We ran GGA-PBEsol on neutral interstitial H in Cd8S7Se (R3m) (48-site supercell, all Δμ = 0 relative to the elemental phases) and found that its E_f is 1.63 eV.
We ran r²SCAN+rVV10 on the (11-20) surface of TlAsTe2 (R3m) (10.4 Å film) and found that its electron affinity is 3.86 eV.
When MnCuIn2 (P4/mmm) is calculated with GGA-PBEsol, the bulk modulus K is 97 GPa.
When a (001)-oriented surface of lanthanum diselenide (P2_1/c) (film thickness 12.6 Å) is calculated with PET-OMat-S (machine-learned potential), the surface energy per unit area is 0.63 J m-2.
We ran PET-OMat-S (machine-learned potential) on MgZrSc5Sn (Amm2) and found that its E_form is -0.20 eV atom⁻¹.
When a neutral Au-on-Zn antisite (11-fold site) in Au2Zn3Sn2 (P63/mmc) (42-atom cell, from the pure elements) is calculated with GGA-PBEsol, the E_f is -0.49 eV.
When a (11-20)-oriented surface of Mo3MnAl2C2 (P3m1) (film thickness 7.4 Å) is calculated with HSE06, the DOS near E_F (about ±0.2 eV) is 0.301 states/eV per atom, the spin polarization near E_F is 7.15 % and the maximum atom-resolved spin moment is 3.333 μB.
We ran r²SCAN on the (100) surface of CaPbO3 (Pnma) (5.9 Å film) and found that its surface energy per unit area is 1.05 J m-2.
We ran EV93 on a (100)-oriented surface of gadolinium aluminate perovskite (film thickness 10.6 Å) and found that its net spin moment is 1.40 μB per atom.
We ran HSE06 on a P-on-N substitution in Li8N2Te (I4_1md) (substitution level 1/8) and found that its calculated largest E_g near the Fermi energy is 3.009 eV and its calculated HOMO-LUMO gap is 3.009 eV.
When the (100) surface of RbLi2F3 (I4/mmm) (7.7 Å film) is calculated with GGA-PBEsol, the VBM depth below vacuum is 6.88 eV.
When a neutral vacant Zn site (site 4 of 4) in Cd3Zn4S7 (Cm) (28-site supercell, all Δμ = 0 relative to the elemental phases) is calculated with PET-OMat-S (machine-learned potential), the E_f is 4.08 eV.
We ran r²SCAN on a Ga-on-Ge substitution (site 2 of 4) in SnGe2Se2Te (P3m1) (substitution level 1/12) and found that its ΔE_sub is -0.15 eV.
We ran HSE06 on a (100)-oriented surface of V4WRu (Cmmm) (film thickness 4.2 Å) (remark: doubtful: it includes the strain energy of another functional's geometry) and found that its surface energy per unit area is 3.22 J m-2.
We ran r²SCAN on a (101)-oriented surface of BaAlGeF (P4/nmm) (film thickness 3.9 Å) and found that its average nearest-neighbor distance is 2.520 Å, its film thickness (nucleus to nucleus) is 2.366 Å and its shortest interatomic distance is 2.480 Å.
We ran r²SCAN+D3(BJ) on Ba5SrS3I6 (Cm) and found that its E_form is -2.32 eV atom⁻¹.